Simulation summary

C dangling bond (backed by three Si, a C adatom over a second-layer C) with added F near the interface of SiO2 on the polar faces of 4H-SiC, 0.4 Å into a-SiO2 from interface 1, SiO2/4H-SiC(0001) (Si face) / HSE06 (remark: one site in one model) / total spin magnetization in charge state 0: 0.00 Bohr magnetons / d_min of the F atom (bond to C, q = 0): 1.333 Å / net atomic charge on the F atom from IAO population analysis, charge state 0: -0.26 e
V_O + 2 H near the amorphous SiO2/amorphous InGaZnO4 interface, model 2, a-SiO2 side of interface 2, d = 5.7 Å / HSE06 (remark: one site in one model) / total spin magnetization in charge state 0: 0.00 Bohr magnetons